DFT results

LDA gives the Ir₃Ni(100) surface (space group I4/mmm) (3.7 Å film) an electronic DOS in a window of about ±0.2 eV centered on the Fermi energy of 1.971 states/eV per atom.
In experiments on V (bcc, Im-3m), the mean surface energy is 2.5 J/m². MEAM (force field) gives the (001) surface of V (space group Im-3m) (7.4 Å film) a surface energy σ of 2.74 J m⁻².
LDA predicts that Mn₄TaZn (space group F4̄3m) (remark: doubtful) has a largest local magnetic moment (spin contribution) of 0.003 μB.
MS0 gives BGa₇In₂N₁₀ (space group P1) (remark: doubtful: it includes the strain energy of another functional's geometry) an energy relative to the composition-weighted average of InGa₄N₅ and InB₄N₅ in their Cm forms of 49.83 meV/atom.
HSE predicts that a thin film exposing the (110) face of FeInZr₂ (about 9 Å thick (on the ordered crystal's own axes), with Ga for the outermost In) has a theoretical bandgap energy of 0.00 eV.
r²SCAN+rVV10 predicts that BaGa₂GeMn (space group P2/m) has an electronic DOS in a window of about ±0.4 eV centered on the Fermi energy of 0.362 states/eV per atom.
GGA-PBEsol predicts that a substitutional cobalt impurity at the nickel site (Co_{Ni}) in Al₄CuNiRu₂ (space group Cm) (1 in 4) has an electronic DOS in a window of about ±0.4 eV centered on the Fermi energy of 0.377 states/eV per atom.
GGA-PBEsol predicts that TaRuCoAl (space group F-43m) has a lattice parameter along the a axis of 6.024 Å.
GGA-PBEsol gives the (110) surface of Ta8Nb (space group I4/mmm) (13.9 Å film) an electronic DOS in a window of about ±0.2 eV centered on the Fermi energy of 1.336 states/eV per atom.
MACE-MPA-0 (machine-learned potential) gives AlHf₂Ru₄Ti (space group Pmmm) an average volume per atom of 15.6 Å^3/atom.
BLYP predicts that the neutral tin self-interstitial (Snᵢ) in HfS₂Se₂Sn (space group C2) (24-atom cell) has a theoretical HOMO-LUMO gap of 0.000 eV.
r²SCAN predicts that a neutral fluorine interstitial (Fᵢ) in IrO₆RuSr (space group P312) (27-atom cell) (remark: doubtful) has a total spin magnetic moment of the cell of 2.021 μB and a largest local magnetic moment (spin contribution) of 1.351 μB.
r²SCAN gives the (10-10) surface of hcp Ba (space group P63/mmc) (3.8 Å film) an electronic DOS in a window of about ±0.2 eV centered on the Fermi energy of 2.741 states/eV per atom.
PET-OMat-S (machine-learned potential) gives a substitutional tantalum impurity at the thorium site (Ta_{Th}) in Fe₁₇H₃Th₂ (space group R3̄m) (1 in 4) a ΔE_sub of 1.77 eV.
GGA-PBEsol gives Co₃Fe₄Ni (space group Pmmm) a net magnetic moment μ of 2.09 μ_B/atom.
HSE gives the (11-20) surface of CaPdAgZn (space group R3m) (6.6 Å film) an electronic DOS in a window of about ±0.2 eV centered on the Fermi energy of 0.333 states/eV per atom.